WNiP₂ (P6₃/mmc) by PBEsol + SOC → electrical resistivity along the a axis at 300 K 24 μΩ·cm, resistivity parallel to c at 300 K 23 μΩ·cm
Sc₄HfN₄ (R3̄m) by PBEsol + SOC → electrical resistivity along the a axis at 300 K 17 μΩ·cm, resistivity parallel to c at 300 K 92 μΩ·cm
Ti₃CSe (Cmcm) by r2SCAN → electrical resistivity along the a axis at 300 K 53 μΩ·cm, 300 K resistivity in the b direction 97 μΩ·cm, resistivity parallel to c at 300 K 52 μΩ·cm
NbRh3Ga2 (P4/mmm) by r2SCAN → electrical resistivity along the a axis at 300 K 11 μΩ·cm, resistivity parallel to c at 300 K 9.9 μΩ·cm
HfFe₄Al₈ (I4/mmm) by PBEsol → electrical resistivity along the a axis at 300 K 17 μΩ·cm, resistivity parallel to c at 300 K 29 μΩ·cm
C14 HfFe₂ by PBEsol → electrical resistivity along the a axis at 300 K 56 μΩ·cm, resistivity parallel to c at 300 K 40 μΩ·cm
BaNb₇O₉ (P4/mmm) by r2SCAN → electrical resistivity along the a axis at 300 K 27 μΩ·cm, resistivity parallel to c at 300 K 110 μΩ·cm
NdMg₁₂ (I4/mmm) by r2SCAN → electrical resistivity along the a axis at 300 K 19 μΩ·cm, resistivity parallel to c at 300 K 7.8 μΩ·cm
Fe₆GeSi (P4/mmm) by PBEsol → electrical resistivity along the a axis at 300 K 28 μΩ·cm, resistivity parallel to c at 300 K 30 μΩ·cm
antiperovskite SrPt₃P by r2SCAN → electrical resistivity along the a axis at 300 K 200 μΩ·cm, resistivity parallel to c at 300 K 150 μΩ·cm
Nb₂MoSn (P4₂/mmc) by PBEsol + SOC → electrical resistivity along the a axis at 300 K 99 μΩ·cm, resistivity parallel to c at 300 K 88 μΩ·cm
YNi4B (P6/mmm) by r2SCAN → electrical resistivity along the a axis at 300 K 30 μΩ·cm, resistivity parallel to c at 300 K 10 μΩ·cm
DyPtGa (Pnma) by r2SCAN → electrical resistivity along the a axis at 300 K 28 μΩ·cm, 300 K resistivity in the b direction 32 μΩ·cm, resistivity parallel to c at 300 K 52 μΩ·cm
Y₂Sc₂O (P4/mmm) by r2SCAN → electrical resistivity along the a axis at 300 K 67 μΩ·cm, resistivity parallel to c at 300 K 48 μΩ·cm
4H-Cu (P63/mmc) by r2SCAN → electrical resistivity along the a axis at 300 K 2.0 μΩ·cm, resistivity parallel to c at 300 K 1.9 μΩ·cm [experimental value: Cu (fcc, Fm-3m): resistivity 1.7 μΩ cm (298 K); Cu (phase not stated): resistivity 1.71 μΩ cm (monofilament wire)]
dizirconium silicide (Zr₂Si) (I4/mcm) by r2SCAN → electrical resistivity along the a axis at 300 K 31 μΩ·cm, resistivity parallel to c at 300 K 12 μΩ·cm [experimental value: resistivity 49.4 μΩ cm (tetragonal)]